Calculated properties

When an In atom (neighbours O at 2.07, 2.12, 2.17 and 2.22 Å; H at 1.94 Å; nearest metal In at 3.25 Å; 1.94 Å from the defect) at an O vacancy holding one H (charge 0; as H on metal; the missing O was bonded to 2 In, 1 Ga and 1 Zn; nearest metals Zn at 1.9 Å, Ga at 2.0 Å, In at 2.5 Å, In at 3.0 Å and In at 3.6 Å) in amorphous In-Ga-Zn-O (In:Ga:Zn = 3:2:1) is calculated with DFT (r2SCAN) (remark: not checked against measurements; a learned potential made the glass; it may ionize in a larger cell; this method's Ga and In couplings were 30 to 70% too small in two measured radicals; the isotropic part lacks core polarization; this form is never the stable one in HSE06), the ¹¹⁵In hyperfine tensor average (A_xx + A_yy + A_zz)/3 is 485 MHz, the smallest-magnitude principal value of the ¹¹⁵In hyperfine tensor is 467 MHz, the ¹¹⁵In A-tensor principal value (middle by absolute value) is 469 MHz and the ¹¹⁵In A-tensor principal value (largest by absolute value) is 519 MHz.
When an In atom (neighbours O at 2.13, 2.14, 2.19 and 2.22 Å; nearest metal Zn at 3.23 Å; 2.28 Å from the defect) with the most spin in its sphere at an O vacancy holding one H (charge 0; as H on metal; the missing O was bonded to 3 In and 1 Zn; nearest metals Zn at 2.3 Å, In at 2.3 Å, In at 2.3 Å, In at 2.6 Å and In at 3.0 Å) in amorphous In-Ga-Zn-O (In:Ga:Zn = 1:3:6) is calculated with DFT (r2SCAN) (remark: not checked against measurements; a learned potential made the glass; it may ionize in a larger cell; this method's Ga and In couplings were 30 to 70% too small in two measured radicals; the isotropic part lacks core polarization; this form is never the stable one in HSE06), the ¹¹⁵In hyperfine tensor average (A_xx + A_yy + A_zz)/3 is 4517 MHz, the smallest-magnitude principal value of the ¹¹⁵In hyperfine tensor is 4487 MHz, the ¹¹⁵In A-tensor principal value (middle by absolute value) is 4490 MHz and the ¹¹⁵In A-tensor principal value (largest by absolute value) is 4573 MHz.